DFT results

We ran HSE06 on a nearest-neighbor Al<sub>Si</sub>–Ge<sub>Si</sub> pair in 4H-SiC (4H polytype, charge 0, spin 1/2, on the hexagonal site of Si and the hexagonal site of Si, about C1 symmetry, nucleus: C with 4 Si at 1.89 to 1.90 Å, 3.0 Å from the atom with the most spin) (remark: probably depends on the cell's size) and found that its carbon-13 contact hyperfine coupling is 6.91 MHz, its dipolar part of the ¹³C hyperfine interaction, (A∥ − A<sub>iso</sub>)/2 is 9.35 MHz, its atomic spin population (Voronoi partitioning) is 0.083 electrons, its PAW-sphere s spin population of the atom is 0.003 electrons and its PAW-sphere p spin population of the atom is 0.052 electrons.